Calculated properties

cesium potassium sulfide (CsKS) (P4/nmm, tetragonal), neutral vacancy on the Cs sublattice, 24 atoms per supercell by vdW-DF-C09 (remark: doubtful: the moment doesn't fit the electron count, so bands are partly filled on this k-mesh) → net spin moment of the cell 0.878 μB, largest spin moment on one atom 0.138 μB
InK<sub>6</sub>Te<sub>4</sub>Cl (P6<sub>3</sub>mc, hexagonal), Sb replacing Te (4-fold site), substitution level 1/8 by DFT-LDA → net spin moment of the cell 1 μB, largest spin moment on one atom 0.249 μB
cubic scandium oxide, H replacing O, substitution level 1/24 by r2SCAN+D3(BJ)-ATM → net spin moment of the cell 1 μB, largest spin moment on one atom 0.145 μB
Ag4Cl3Br (I-42m), Se substituting for Cl (site 2 of 2), 1 in 12 by r2SCANh (remark: doubtful) → net spin moment of the cell 1 μB, largest spin moment on one atom 0.330 μB
SeS (selenium monosulfide) (P2<sub>1</sub>2<sub>1</sub>2<sub>1</sub>, orthorhombic), Sb replacing Se (site 2 of 2), substitution level 1/16 by r2SCAN+D3(BJ) → net spin moment of the cell 1 μB, largest spin moment on one atom 0.272 μB
manganese tin carbide (Mn<sub>3</sub>SnC) (Pm-3m, cubic), Ge replacing C, substitution level 1/8 by GGA-PBEsol (remark: doubtful) → net spin moment of the cell 27.75 μB
stannite copper zinc germanium sulfide, As replacing Ge, substitution level 1/5 by r2SCAN+rVV10 → net spin moment of the cell 1 μB, largest spin moment on one atom 0.118 μB
CuPbAsS3 (Pmn21), Cl substituting for S (site 3 of 4), 1 in 12 by BLYP → net spin moment of the cell 0.999 μB, largest spin moment on one atom 0.291 μB
monoclinic indium vanadate (C2/m, monoclinic), Zr replacing In (site 2 of 2), substitution level 1/4 by GGA-PBEsol → net spin moment of the cell 1 μB, largest spin moment on one atom 0.228 μB
lithium manganese bromide (Li<sub>2</sub>MnBr<sub>4</sub>) (Cmmm, orthorhombic), Se replacing Br (5-fold site), substitution level 1/16 by PBEsol+U → net spin moment of the cell 19 μB, largest spin moment on one atom 4.600 μB
cubic perovskite strontium ferrate(IV) (Pm-3m, cubic), K replacing Sr, substitution level 1/8 by r2SCAN+rVV10 (remark: doubtful) → net spin moment of the cell 30.58 μB
Al6As5Sb (C222), neutral As vacancy (site 2 of 3), 24-atom cell by DD-PBE0 (remark: doubtful) → net spin moment of the cell 0.500 μB, largest spin moment on one atom 0.055 μB
PBr<sub>5</sub> (phosphorus pentabromide) (Pbcm, orthorhombic), neutral vacancy on the P sublattice, 48 atoms per supercell by DFT-LDA → net spin moment of the cell 1 μB, largest spin moment on one atom 0.239 μB
NbZnLaBaO<sub>6</sub> (P1, triclinic), F replacing O (site 3 of 6), substitution level 1/24 by r2SCAN+D3(BJ) → net spin moment of the cell 1 μB, largest spin moment on one atom 0.470 μB
Cu2ZnSnSe4 (I-42m), Na substituting for Sn, 1 in 4 by r2SCAN meta-GGA (remark: doubtful) → net spin moment of the cell 0.015 μB, largest spin moment on one atom 0.001 μB
Ag<sub>3</sub>AsS<sub>4</sub> (silver thioarsenate) (Pmn2<sub>1</sub>, orthorhombic), Re replacing As, substitution level 1/4 by GGA-PBEsol → net spin moment of the cell 1.925 μB
ZnAl<sub>2</sub>Se<sub>4</sub> (zinc aluminum selenide) (P-42m, tetragonal), Ga replacing Zn, substitution level 1/8 by WC (remark: doubtful) → net spin moment of the cell 0.500 μB, largest spin moment on one atom 0.107 μB
potassium vanadium oxide (K<sub>3</sub>VO<sub>8</sub>) (I-42m, tetragonal), Ti replacing vanadium, substitution level 1/4 by GGA-PBEsol → net spin moment of the cell 1 μB, largest spin moment on one atom 0.103 μB
barium hafnium iron oxide (Ba<sub>3</sub>HfFe<sub>2</sub>O<sub>9</sub>) (P-3m1, trigonal), neutral vacancy on the Fe sublattice, 30 atoms per supercell by SOGGA11-X → net spin moment of the cell 10 μB, largest spin moment on one atom 3.549 μB
B20 iron monosilicide, Zr replacing Fe, substitution level 1/32 by GGA-PBEsol → net spin moment of the cell 2 μB, largest spin moment on one atom 0.223 μB
ordered SiS<sub>0.5</sub>Se<sub>1.5</sub> (Cm, monoclinic), Cl replacing Se (site 3 of 3), substitution level 1/18 by r2SCAN+D3(BJ) → net spin moment of the cell 1 μB, largest spin moment on one atom 0.145 μB
lithium copper oxide (Li<sub>5</sub>CuO<sub>4</sub>) (C2/m, monoclinic), Cd replacing Cu, substitution level 1/7 by r2SCAN meta-GGA → net spin moment of the cell 1 μB, largest spin moment on one atom 0.191 μB
chromium rhodium selenide (CrRh<sub>2</sub>Se<sub>4</sub>) (P-1, triclinic), neutral vacancy on the Rh sublattice, 28 atoms per supercell by HISS → net spin moment of the cell 1 μB, largest spin moment on one atom 3.498 μB
intermetallic Ru<sub>3</sub>Ir<sub>2</sub>Co (P-3m1, trigonal), Pt replacing Ir, dopant: Pt, 5.56% by r2SCAN meta-GGA (remark: doubtful) → net spin moment of the cell 22.59 μB
intermetallic Co<sub>4</sub>Ga<sub>3</sub>Sn (R-3m, rhombohedral), Sb replacing Sn, substitution level 1/4 by r2SCAN meta-GGA (remark: doubtful) → net spin moment of the cell 10.25 μB
rutile SnO2 (P42/mnm), Na substituting for Sn, 25% Na by TASK → net spin moment of the cell 3 μB, largest spin moment on one atom 0.742 μB
double perovskite ReCoBa<sub>2</sub>O<sub>6</sub>, Ta replacing Re, substitution level 1/4 by BLYP (remark: not the ground state) → net spin moment of the cell 10 μB, largest spin moment on one atom 2.456 μB
scandium cadmium indium oxide (ScCd<sub>3</sub>InO<sub>6</sub>) (R3m, rhombohedral), Zn replacing In, substitution level 1/4 by r2SCAN+rVV10 (remark: doubtful: the moment doesn't fit the electron count, so bands are partly filled on this k-mesh) → net spin moment of the cell 0.833 μB, largest spin moment on one atom 0.088 μB
Na<sub>3</sub>BS<sub>3</sub> (sodium orthothioborate) (C2/c, monoclinic), neutral vacancy on the Na sublattice (site 1 of 2), 28 atoms per supercell by vdW-DF-cx → net spin moment of the cell 1 μB, largest spin moment on one atom 0.186 μB
21R-silicon carbide, Na replacing Si (site 6 of 7), dopant: Na, 14.3% by GGA-PBEsol (remark: doubtful: the moment doesn't fit the electron count, so bands are partly filled on this k-mesh) → net spin moment of the cell 0.580 μB, largest spin moment on one atom 0.251 μB
rubidium copper oxide (RbCuO) (I4/mmm, tetragonal), Ba replacing Rb, substitution level 1/12 by r2SCAN+rVV10 (remark: doubtful: the moment doesn't fit the electron count, so bands are partly filled on this k-mesh) → net spin moment of the cell 0.630 μB, largest spin moment on one atom 0.018 μB
CaP (calcium monophosphide) (P-62m, hexagonal), Sn replacing P (site 1 of 2), substitution level 1/18 by r2SCAN meta-GGA (remark: doubtful) → net spin moment of the cell 0.500 μB, largest spin moment on one atom 0.072 μB